DFT results

With HSE06 ΔSCF on r2SCAN+rVV10 geometries, we obtain for a surface Zr atom (bonded to 6 O, and to Cl of the adsorbate; 1.3 Å below the adsorbate-free surface's top heavy atom; one of 4 alike) beside the adsorbed product of the step TiCl3* → TiCl2* + Cl* (earlier: TiCl4 dissociates at its bond to Cl) on bare monoclinic-phase ZrO2 (-111) substrate (surface coverage 0.75 nm⁻²) (remark: its lab check passed, but had no case like this; the product may have lower forms; less sure for a transition metal in a compound) a Zr 3d5/2 relative binding energy (substrate line set to zero) of 0.20 eV.
Calculations on RhCp(CO)2 adsorbed on Rh(211) precovered with 1.7 (Cp) per nm² (A = 1.78 nm²) with r2SCAN+rVV10//rev-vdW-DF2 (remark: the same calculation in rev-vdW-DF2 missed its lab check on clean surfaces; the layer rearranges into a higher form than its reference, and a lower one may exist; an adsorbate's ring lies on the surface, and has nearly left its metal; the search may have missed a lower arrangement of the layer; the slab's lower magnetic state isn't used) yield an E_ad (negative = bound) of -4.79 eV.
Calculations on an O atom (bonded to 3 Zn; 2.81 Å from the defect) at an O vacancy with one H 3.9 Å away (charge -1; as H on metal; the missing O was bonded to 1 Ga and 3 Zn; the metals nearest to the vacant site are Zn at 1.5 Å, Zn at 1.6 Å, Zn at 1.8 Å, Zn at 2.0 Å and Zn at 3.3 Å) in amorphous Ga-Zn-O with Ga:Zn = 1:2 with LAK on r2SCAN geometries (remark: such values missed their lab check; a learned potential made the glass; metals trap two of the electrons, and in HSE06 such forms are almost never as stable as charge +1) yield a nuclear quadrupole coupling constant C_Q of ¹⁷O of 3.98 MHz.
Calculations on the bond-breaking step HCHO* → CH2* + O* on fluorine-precovered ruthenium (0001), 11.8 F nm⁻² (A = 1.02 nm²) with rev-vdW-DF2 (remark: not checked against measurements) yield a ΔE of reaction with adsorbates at infinite separation of 0.62 eV.